First-principles data

| formula | symmetry | system | theory | result |
|---|---|---|---|---|
| Al$_{2}$GaPSb$_{2}$ | Cm | - | PET-OMAD-S (machine-learned potential) | polycrystalline shear modulus in the Voigt-Reuss-Hill approximation 31.33 GPa; Young's modulus (Voigt–Reuss–Hill average) 79.78 GPa; Poisson's ratio (Voigt–Reuss–Hill average) 0.273; calculated Vickers hardness (empirical relation) 4.731 GPa; v$_{L}$ (polycrystal) 4.834 km s⁻¹; v$_{t}$ (polycrystal) 2.700 km s⁻¹ |
| L12 trinickel silicide | - | uniaxial strain ε = -0.8% along [111] | GFN1-xTB (tight binding) | energy difference ΔE with respect to the unstrained lattice 0.025 meV atom⁻¹; axial stress under uniaxial loading (tensile positive) -0.405 GPa |